Simulation summary

At the r²SCAN+rVV10 level, the removal of one surface atom as AlO(g) on O-covered Al(111) at a coverage of 10.9 O atoms/nm², starting from the clean surface (0.83 nm² slab cell) (remark: not checked against measurements; an upper bound) shows a lowest removal energy found among the sites, with any ligands supplied by the surface of 7.21 eV.